DFT results

NaCl-type GaN with 4.17% Sr and 4.17% Zr substitution on the cation sublattice, fully relaxed Ga44Sr2Zr2N48 supercell, one special quasi-random structure by HSE06 on r2SCAN+rVV10 geometries (remark: not checked against measurements) -> ΔEv relative to wurtzite (anion alignment) 0.05 eV, conduction band minimum relative to that of the wurtzite phase, anion-aligned -1.04 eV